DFT results

Compound, Symmetry, System, Theory, Computed bandgap [eV], experimental value
Gd2S2Te, "I4/mmm, tetragonal", at p = 2 GPa, PBEsol, 0.23, -
B1 aluminum nitride, -, -, rev-vdW-DF2, 4.44, AlN (phase not stated): band gap 6.3 eV (5 K)
CsSbF6, R-3, -, HSE06@PBE, 7.69, -
In3GaSe3S, "P3m1, trigonal", +1.5% equibiaxial strain in (0001), HSE06@PBE, 0.79, -
InScO3, "P6_3/mmc, hexagonal", cell parameters taken from InGaO3, HSE06, 4.63, -
CdZn2Se3, P3m1, -, GW (G0W0 from PBE), 1.67, -
ZB indium phosphide, -, uniaxially strained by -1% along [111], HSE06, 1.26, unstrained InP (F-43m): band gap 1.34 eV (298 K)
Sn2GeSiO8, "Cmm2, orthorhombic", -1.2% equibiaxial strain in (010), PBEsol, 1.67, -
B2NP, P3m1, -, GW (G0W0 from PBE), 1.14, -
Sr2H2ClBr, "P4mm, tetragonal", shear strain of +4.5% between the [110] and [001] directions, HSE06, 4.96, -
TiSiO4 (titanium orthosilicate), "P2, monoclinic", shear strain of +4.5% between the [100] and [001] directions, B3LYP, 6.02, -
Sr3GeTe, "P3m1, trigonal", -, HSE06@PBE, 1.03, -
BaSrZrHfO6, "Pmmm, orthorhombic", at p = 5 GPa, PBE, 3.43, -
MgCdPI, "P3m1, trigonal", -, PBEsol+D3(BJ), 0.61, -
Sc2GaAlN4, P4/mmm, -, HSE06, 1.51, -
TaNbO5, Cm, -2.25% biaxial strain in the (001) plane, PBEsol, 3.03, -